Calculated properties

Formula  Space group  Theory  Electron effective mass m* [m₀]
potassium barium thorium telluride (K2BaThTe4)  P2/m  r²SCAN+rVV10  0.75
manganese scandium oxide (MnSc6O12)  R-3  r²SCAN+U  1.20
C19H16N2OS  P1  r²SCAN+rVV10  4.00
MoO5Sb  P2_1/c  r²SCAN+U  2.90
F3O3V2  P1  r²SCAN+U  3.50
BiAlO3  Pcca  r2SCAN  0.40
manganese tin chloride (MnSnCl4)  Pmn2_1  r²SCAN+U+rVV10  0.55
C3H11IN2  P2_1/c  r²SCAN+rVV10  2.10
indium zirconium iodide (InZrI6)  C2  r²SCAN+rVV10  2.40
AcBiOSe2  P4/nmm  r²SCAN+rVV10  0.18
Ca(HSeO3)2·H2O  P-1  r2SCAN  1.70
K2Th(AsO4)2  P21/c  r2SCAN  0.57